Computed values

Compound; Symmetry; Case; Theory; Remark; Result
4H-silicon carbide; P63mc, No. 186; S–Sc complex (S_{C}–Sc_{Si}), 4H polytype, charge +1, C3v symmetry, atom: the defect's S, with 3 Si and 1 Sc as neighbours; RPBE at r²SCAN's lattice; -; highest single-atom vibrational wavenumber with all other atoms frozen 398 cm-1
AlH2(iPr-amd) adsorbed on Al-terminated θ-CuAl2(001); -; iPr-amd: N,N'-diisopropylacetamidinate; optB88-vdW//rev-vdW-DF2; the same calculation in rev-vdW-DF2 missed its lab check on binding energies; "harmonic ΔG_ads at 200 °C, 10 Pa -0.23 eV; harmonic ΔG_ads at 300 °C, 10 Pa 0.13 eV"
w-aluminum nitride; -; Ge–vacancy complex (Ge_{Al}–V_{N}), charge -1, spin 1/2, about Cs symmetry, nucleus: N with 3 Al at 1.87 to 1.90 Å and 1 Ge at 2.01 Å, 4.37 Å from the atom with the most spin, mean of 2 alike; HSE06 hybrid DFT; this charge is never the stable one; "isotropic ¹⁴N hfcc 10.8 MHz; ¹⁴N anisotropic hyperfine constant b (A∥ = a + 2b) 1.14 MHz; ¹⁴N nuclear quadrupole coupling constant 1.31 MHz; quadrupolar asymmetry parameter ηQ 0.17; net spin within the atom's Voronoi cell 0.025 electrons; atomic s spin population ρs (PAW sphere) 0.004 electrons"
clean (111) surface of Al; -; reaction WF6 → WF5* + F* (dissociative adsorption), 1.10 nm² cell; r²SCAN+rVV10; the saddle covers only a later part of the step; "transition-state interatomic distance of the W–F bond broken in the reaction 2.60 Å; lower bound on ν_imag at the transition state 75 cm-1"
reaction Ir(C2H4)2(acac)(g) + 13/2 H2(g) → Ir(s) + 2 CO(g) + 7 CH4(g); -; acac: acetylacetonate; r²SCAN+rVV10//rev-vdW-DF2; this method missed its lab check, putting depositions too far uphill; "electronic contribution to the reaction energy -5.49 eV; thermodynamic driving force as ΔG of reaction at 200 °C, each gas at 1 bar -6.37 eV; thermodynamic driving force as ΔG of reaction at 300 °C, each gas at 1 bar -6.69 eV; thermodynamic driving force as ΔG of reaction at 400 °C, each gas at 1 bar -6.99 eV"
Si2Cl6 adsorbed on the Ni/Si-terminated (111) surface of NiSi precovered with 0.6 iPr-dad per nm²; -; 1.54 nm² cell, iPr-dad: 1,4-diisopropyl-1,4-diazabutadiene; rev-vdW-DF2; -; "max. Cl-Si bond length (adsorbate) 2.06 Å; Si–Si bond length in the adsorbate 2.37 Å"
zinc-blende ZnTe; -; Ir substitutional on Zn (Ir_{Zn}), with the pure elements as reservoirs; HSE06 hybrid DFT; "a hybrid suits this metal reservoir poorly; not checked against measurements"; "formation energy (EF = Eg/2) 2.72 eV; ground-state defect charge for EF − EV = Eg/2 0.00 e; charge-state +1 formation energy (EF at the VB maximum) 2.41 eV; charge-state 0 formation energy (EF at the VB maximum) 2.72 eV; charge-state -1 formation energy (EF at the VB maximum) 4.05 eV"
SiI3* → SiI2* + I* on Co/Si-terminated CoSi2(110); -; -; harmonic transition-state theory on RPBE//rev-vdW-DF2; "an adsorbate has partly split; no saddle, as the path falls straight to the products"; log₁₀(k_−1/s⁻¹), reverse step, per site with θ = 1 for each reacting adsorbate, T = 300 °C 8.5